First-principles data

r²SCAN gives an In atom (bonded to 4 O; 2.88 Å from the defect) at interstitial H (charge -1; as H on metal; nearest metals Ga at 1.5 Å, Ga at 2.5 Å, Ga at 2.7 Å, In at 2.9 Å and In at 3.2 Å) in amorphous mixed oxide of indium, gallium and zinc in the atomic proportions 2:3:1 (remark: not checked against measurements; a learned potential made the glass; usually not the lowest form at this charge; without the cell's charged background, about 0.2 eV higher per unit of positive charge; with the core hole its sign may differ) an In 1s BE shift (initial state only) vs. mean In BE of the defect-free film of 0.19 eV and an In 1s binding energy shift without final-state effects, relative to the same atom in the absence of the defect of 0.10 eV.
r²SCAN predicts that an In atom (bonded to 6 O; to 5 O without the defect; 3.37 Å from the defect) at an O vacancy holding one H (charge +1; as H on metal; the missing O was bonded to 4 In; nearest metals In at 2.0 Å, In at 2.5 Å, In at 2.6 Å, In at 3.4 Å and In at 4.2 Å) in amorphous mixed oxide of indium, gallium and zinc in the atomic proportions 10:1:1 (remark: not checked against measurements; a learned potential made the glass; without the cell's charged background, about 0.2 eV higher per unit of positive charge; with the core hole its sign may differ) has an In 1s BE shift (initial state only) vs. mean In BE of the defect-free film of 0.28 eV and an In 1s binding energy shift without final-state effects, relative to the same atom in the absence of the defect of 0.09 eV.
r²SCAN gives an In atom (bonded to 6 O; 3.71 Å from the defect) at interstitial H (charge -1; as H on metal; nearest metals Ga at 1.6 Å, Ga at 1.9 Å, Ga at 2.6 Å, Ga at 2.9 Å and Ga at 3.0 Å) in amorphous ternary oxide containing indium and gallium in a mole ratio of 1 to 5 (remark: not checked against measurements; a learned potential made the glass; usually not the lowest form at this charge; without the cell's charged background, about 0.2 eV higher per unit of positive charge; with the core hole its sign may differ) an In 1s BE shift (initial state only) vs. mean In BE of the defect-free film of -0.03 eV and an In 1s binding energy shift without final-state effects, relative to the same atom in the absence of the defect of -0.09 eV.
r²SCAN predicts that an In atom (bonded to 5 O; 3.35 Å from the defect) at interstitial H (charge +1; as a hydroxyl; nearest metals In at 2.5 Å, In at 2.7 Å, In at 2.9 Å, In at 3.2 Å and In at 3.3 Å) in amorphous In-Ga oxide (In:Ga = 3:1) (remark: not checked against measurements; a learned potential made the glass; without the cell's charged background, about 0.2 eV higher per unit of positive charge; with the core hole its sign may differ) has an In 1s BE shift (initial state only) vs. mean In BE of the defect-free film of 0.44 eV and an In 1s binding energy shift without final-state effects, relative to the same atom in the absence of the defect of 0.20 eV.
r²SCAN predicts that an In atom (bonded to 6 O; 2.56 Å from the defect) at interstitial H (charge -1; as a hydroxyl; nearest metals Ga at 2.3 Å, In at 2.3 Å, In at 2.6 Å, In at 2.9 Å and Ga at 2.9 Å) in amorphous mixed oxide of indium, gallium and zinc in the atomic proportions 3:2:1 (remark: not checked against measurements; a learned potential made the glass; it may ionize in a larger cell; metals trap two of the electrons, and in HSE06 such forms are almost never as stable as charge +1; without the cell's charged background, about 0.2 eV higher per unit of positive charge; with the core hole its sign may differ) has an In 1s BE shift (initial state only) vs. mean In BE of the defect-free film of -0.41 eV and an In 1s binding energy shift without final-state effects, relative to the same atom in the absence of the defect of -0.36 eV.
r²SCAN predicts that an In atom (bonded to 6 O; 3.78 Å from the defect) at an O vacancy with one H 2.9 Å away (charge -1; as H on metal; the missing O was bonded to 2 In, 1 Ga and 1 Zn; the metals nearest to the vacant site are Ga at 1.6 Å, In at 1.9 Å, Zn at 2.3 Å, In at 2.3 Å and Zn at 3.0 Å) in amorphous mixed oxide of indium, gallium and zinc in the atomic proportions 2:1:1 (remark: not checked against measurements; a learned potential made the glass; it may ionize in a larger cell; metals trap two of the electrons, and in HSE06 such forms are almost never as stable as charge +1; without the cell's charged background, about 0.2 eV higher per unit of positive charge; with the core hole its sign may differ) has an In 1s BE shift (initial state only) vs. mean In BE of the defect-free film of -0.34 eV and an In 1s binding energy shift without final-state effects, relative to the same atom in the absence of the defect of -0.26 eV.
r²SCAN predicts that an In atom (bonded to 5 O; 3.61 Å from the defect) at an O vacancy with one H 2.8 Å away (charge -1; as H on metal; the missing O was bonded to 2 Ga and 2 Zn; the metals nearest to the vacant site are Ga at 1.5 Å, Ga at 1.6 Å, Zn at 2.5 Å, Zn at 2.8 Å and Ga at 3.6 Å) in amorphous InGaZnO4 of low density (5.24 g/cm³) (remark: not checked against measurements; a learned potential made the glass; metals trap two of the electrons, and in HSE06 such forms are almost never as stable as charge +1; without the cell's charged background, about 0.2 eV higher per unit of positive charge; with the core hole its sign may differ) has an In 1s BE shift (initial state only) vs. mean In BE of the defect-free film of -0.38 eV and an In 1s binding energy shift without final-state effects, relative to the same atom in the absence of the defect of -0.17 eV.
r²SCAN gives an In atom (bonded to 5 O; 3.49 Å from the defect) at an O vacancy holding one H (charge -1; as H on metal; the missing O was bonded to 2 In and 1 Ga; nearest metals Ga at 1.6 Å, In at 1.9 Å, In at 2.4 Å, In at 3.1 Å and Ga at 3.1 Å) in amorphous ternary oxide containing indium and gallium in a mole ratio of 2 to 1 (remark: not checked against measurements; a learned potential made the glass; metals trap two of the electrons, and in HSE06 such forms are almost never as stable as charge +1; without the cell's charged background, about 0.2 eV higher per unit of positive charge; with the core hole its sign may differ) an In 1s BE shift (initial state only) vs. mean In BE of the defect-free film of 0.04 eV and an In 1s binding energy shift without final-state effects, relative to the same atom in the absence of the defect of -0.09 eV.
r²SCAN predicts that an In atom (bonded to 6 O; 2.70 Å from the defect) at an O vacancy holding one H (charge -1; as H on metal; the missing O was bonded to 1 In and 2 Ga; nearest metals Ga at 1.5 Å, In at 1.6 Å, Ga at 2.3 Å, Ga at 3.3 Å and In at 3.4 Å) in amorphous ternary oxide containing indium and gallium in a mole ratio of 1 to 2 (remark: not checked against measurements; a learned potential made the glass; metals trap two of the electrons, and in HSE06 such forms are almost never as stable as charge +1; without the cell's charged background, about 0.2 eV higher per unit of positive charge; with the core hole its sign may differ) has an In 1s BE shift (initial state only) vs. mean In BE of the defect-free film of 0.00 eV and an In 1s binding energy shift without final-state effects, relative to the same atom in the absence of the defect of 0.04 eV.
r²SCAN predicts that an In atom (bonded to 6 O; 3.94 Å from the defect) at interstitial H (charge +1; as a hydroxyl; nearest metals Zn at 2.3 Å, Ga at 2.5 Å, In at 2.6 Å, In at 3.4 Å and In at 3.4 Å) in amorphous In-Ga-Zn oxide (In:Ga:Zn = 4:1:1) (remark: not checked against measurements; a learned potential made the glass; includes a lasting rearrangement of the glass; without the cell's charged background, about 0.2 eV higher per unit of positive charge; with the core hole its sign may differ) has an In 1s BE shift (initial state only) vs. mean In BE of the defect-free film of 0.44 eV and an In 1s binding energy shift without final-state effects, relative to the same atom in the absence of the defect of -0.23 eV.
r²SCAN gives an In atom (neighbours O at 2.03, 2.09, 2.13, 2.29 and 2.35 Å; nearest metal In at 3.13 Å; 2.31 Å from the defect) at an O vacancy (charge +2; the missing O was bonded to 3 In; nearest metals In at 2.0 Å, In at 2.3 Å, Zn at 3.3 Å, In at 3.3 Å and In at 3.6 Å) in amorphous In-Zn oxide (In:Zn = 2:1) (remark: not checked against measurements; a learned potential made the glass; the structure isn't a minimum in HSE06; includes a lasting rearrangement of the glass; without the cell's charged background, about 0.2 eV higher per unit of positive charge; with the core hole its sign may differ) an In 1s BE shift (initial state only) vs. mean In BE of the defect-free film of 0.26 eV and an In 1s binding energy shift without final-state effects, relative to the same atom in the absence of the defect of 0.50 eV.
r²SCAN predicts that an In atom (bonded to 4 O and 1 H; to 5 O without the defect; 1.90 Å from the defect) at an O vacancy with one H 4.2 Å away (charge -1; as H on metal; the missing O was bonded to 2 In and 2 Zn; the metals nearest to the vacant site are In at 1.6 Å, Zn at 2.0 Å, Zn at 2.5 Å, In at 3.1 Å and Zn at 3.3 Å) in amorphous ternary oxide containing indium and zinc in a mole ratio of 1 to 2 (remark: not checked against measurements; a learned potential made the glass; it may ionize in a larger cell; metals trap two of the electrons, and in HSE06 such forms are almost never as stable as charge +1; without the cell's charged background, about 0.2 eV higher per unit of positive charge; with the core hole its sign may differ) has an In 1s BE shift (initial state only) vs. mean In BE of the defect-free film of 0.08 eV and an In 1s binding energy shift without final-state effects, relative to the same atom in the absence of the defect of -0.06 eV.
r²SCAN gives an In atom (bonded to 5 O; 3.97 Å from the defect) at an O vacancy holding one H (charge -1; as H on metal; the missing O was bonded to 1 In, 1 Ga and 2 Zn; nearest metals Ga at 1.7 Å, Zn at 1.9 Å, Zn at 1.9 Å, In at 2.6 Å and Ga at 3.2 Å) in amorphous mixed oxide of indium, gallium and zinc in the atomic proportions 4:2:3 (remark: not checked against measurements; a learned potential made the glass; metals trap two of the electrons, and in HSE06 such forms are almost never as stable as charge +1; without the cell's charged background, about 0.2 eV higher per unit of positive charge; with the core hole its sign may differ) an In 1s BE shift (initial state only) vs. mean In BE of the defect-free film of 0.19 eV and an In 1s binding energy shift without final-state effects, relative to the same atom in the absence of the defect of 0.02 eV.
r²SCAN predicts that an In atom (bonded to 6 O; 3.26 Å from the defect) at an O vacancy with one H 2.8 Å away (charge -1; as H on metal; the missing O was bonded to 3 In; the metals nearest to the vacant site are In at 1.5 Å, In at 1.9 Å, In at 2.3 Å, In at 2.8 Å and In at 3.4 Å) in amorphous ternary oxide containing indium and zinc in a mole ratio of 5 to 1 (remark: not checked against measurements; a learned potential made the glass; metals trap two of the electrons, and in HSE06 such forms are almost never as stable as charge +1; without the cell's charged background, about 0.2 eV higher per unit of positive charge; with the core hole its sign may differ) has an In 1s BE shift (initial state only) vs. mean In BE of the defect-free film of -0.22 eV and an In 1s binding energy shift without final-state effects, relative to the same atom in the absence of the defect of -0.05 eV.
r²SCAN gives an In atom (neighbours O at 2.13, 2.13, 2.16, 2.20 and 2.31 Å; H at 2.02 Å; nearest metal Ga at 3.02 Å; 2.02 Å from the defect) at an O vacancy holding one H (charge -1; as H on metal; the missing O was bonded to 4 In; nearest metals In at 2.2 Å, In at 2.3 Å, In at 2.5 Å, In at 2.6 Å and Ga at 3.5 Å) in amorphous mixed oxide of indium, gallium and zinc in the atomic proportions 3:1:1 (remark: not checked against measurements; a learned potential made the glass; it may ionize in a larger cell; metals trap two of the electrons, and in HSE06 such forms are almost never as stable as charge +1; without the cell's charged background, about 0.2 eV higher per unit of positive charge; with the core hole its sign may differ) an In 1s BE shift (initial state only) vs. mean In BE of the defect-free film of 0.44 eV and an In 1s binding energy shift without final-state effects, relative to the same atom in the absence of the defect of 0.41 eV.
r²SCAN gives an In atom (bonded to 6 O; 2.50 Å from the defect) at interstitial H (charge +1; as a hydroxyl; nearest metals In at 2.4 Å, In at 2.4 Å, In at 2.5 Å, In at 2.7 Å and In at 3.5 Å) in am-In2O3 (remark: not checked against measurements; a learned potential made the glass; the structure isn't a minimum in HSE06; without the cell's charged background, about 0.2 eV higher per unit of positive charge; with the core hole its sign may differ) an In 1s BE shift (initial state only) vs. mean In BE of the defect-free film of -0.36 eV and an In 1s binding energy shift without final-state effects, relative to the same atom in the absence of the defect of 0.03 eV.
r²SCAN predicts that an In atom (bonded to 6 O; 2.63 Å from the defect) at interstitial H (charge -1; as a hydroxyl; nearest metals Zn at 2.4 Å, Zn at 2.4 Å, In at 2.6 Å, Zn at 2.7 Å and In at 2.9 Å) in amorphous ternary oxide containing indium and zinc in a mole ratio of 1 to 5 (remark: not checked against measurements; a learned potential made the glass; it may ionize in a larger cell; metals trap two of the electrons, and in HSE06 such forms are almost never as stable as charge +1; without the cell's charged background, about 0.2 eV higher per unit of positive charge; with the core hole its sign may differ) has an In 1s BE shift (initial state only) vs. mean In BE of the defect-free film of 0.33 eV and an In 1s binding energy shift without final-state effects, relative to the same atom in the absence of the defect of 0.32 eV.
r²SCAN predicts that an In atom (bonded to 6 O; 3.70 Å from the defect) at an O vacancy (charge +2; the missing O was bonded to 2 Ga and 2 Zn; nearest metals Ga at 2.1 Å, Zn at 2.2 Å, Zn at 2.4 Å, Ga at 2.4 Å and Zn at 3.2 Å) in amorphous mixed oxide of indium, gallium and zinc in the atomic proportions 2:1:3 (remark: not checked against measurements; a learned potential made the glass; without the cell's charged background, about 0.2 eV higher per unit of positive charge; with the core hole its sign may differ) has an In 1s BE shift (initial state only) vs. mean In BE of the defect-free film of 0.27 eV and an In 1s binding energy shift without final-state effects, relative to the same atom in the absence of the defect of 0.04 eV.
r²SCAN predicts that an In atom (bonded to 6 O; 2.74 Å from the defect) at interstitial H (charge +1; as a hydroxyl; nearest metals Ga at 2.4 Å, Ga at 2.5 Å, In at 2.6 Å, In at 2.6 Å and In at 2.7 Å) in amorphous ternary oxide containing indium and gallium in a mole ratio of 1 to 1 (remark: not checked against measurements; a learned potential made the glass; without the cell's charged background, about 0.2 eV higher per unit of positive charge; with the core hole its sign may differ) has an In 1s BE shift (initial state only) vs. mean In BE of the defect-free film of 0.47 eV and an In 1s binding energy shift without final-state effects, relative to the same atom in the absence of the defect of 0.16 eV.
r²SCAN predicts that an In atom (bonded to 5 O; 2.63 Å from the defect) at interstitial H (charge +1; as a hydroxyl; nearest metals In at 2.6 Å, Zn at 2.7 Å, In at 2.8 Å, Zn at 2.9 Å and In at 3.0 Å) in amorphous mixed oxide of indium, gallium and zinc in the atomic proportions 1:2:1 (remark: not checked against measurements; a learned potential made the glass; without the cell's charged background, about 0.2 eV higher per unit of positive charge; with the core hole its sign may differ) has an In 1s BE shift (initial state only) vs. mean In BE of the defect-free film of 0.36 eV and an In 1s binding energy shift without final-state effects, relative to the same atom in the absence of the defect of 0.28 eV.